Ag2Y in I4/mmm was studied in r2SCAN+rVV10, where its cell volume per atom equals 20.9 Å^3/atom.

Within r2SCAN, Zr2BS in P63/mmc is found to have a cell volume per atom of 16.5 Å^3/atom.

Within HSE06+D3, hafnium triselenide in P21/m is found to have a cell volume per atom of 22.3 Å^3/atom.

GaRhK2H6 in Fm-3m was studied in r2SCAN, where its cell volume per atom equals 12.3 Å^3/atom.